DFT results

Task: estimate the r2SCAN meta-GGA result for titanium nitride (Ti6N5) (C2/m, no. 12).
Answer: volume 10.3 Å^3/atom